DFT results

According to GGA-PBE, matlockite-type CaFCl has a theoretical smallest direct gap of 5.681 eV. At the HSE03 level, ordered InSe<sub>0.25</sub>S<sub>0.75</sub> (Pm, No. 6) (+3.6% shear strain between [001] and [010]) shows a theoretical smallest direct gap of 1.988 eV. At the GGA-PBEsol level, In5BP6 (Cm) shows a theoretical smallest direct gap of 0.573 eV. According to HSE06@PBE, CdZnF4 (Cmmm) has a theoretical smallest direct gap of 5.367 eV. At the GGA-PBEsol level, Pb<sub>2</sub>ZrSnO<sub>6</sub> (Pmm2, No. 25) (on the lattice of Pb2TiSnO6) shows a theoretical smallest direct gap of 2.653 eV. At the HSE level, SnGeSi<sub>2</sub>O<sub>8</sub> (Imm2, No. 44) (+2% biaxial strain in the (010) plane) shows a theoretical smallest direct gap of 3.957 eV. At the LDA+SOC level, cubic barium cerium oxide shows a theoretical smallest direct gap of 2.095 eV. When BaCeO3 (perovskite, Pnma) is measured, the band gap is 3.2 eV. According to PBEsol0, Pb<sub>2</sub>ZrTiO<sub>6</sub> (lead zirconate titanate 50/50) (Pmm2, No. 25) (+3.38% shear strain between [100] and [001]) has a theoretical smallest direct gap of 4.508 eV. According to HSEsol, GaInBN3 (P3m1) has a theoretical smallest direct gap of 1.832 eV. At the GGA-PBEsol level, Ge5SSe2Te2 (Cm) (-1.5% biaxial strain in the (001) plane) (remark: doubtful: the gap is so narrow that the bands may be crossed or inverted) shows a theoretical smallest direct gap of 0.328 eV. At the rSCAN level, PbZnSb4O12 (P-31m) shows a theoretical smallest direct gap of 2.712 eV. At the HSE06@PBE level, 4H-zinc monoselenide shows a theoretical smallest direct gap of 2.410 eV. In the lab, ZnSe (zincblende, F-43m) shows a band gap of 2.71 eV (300 K).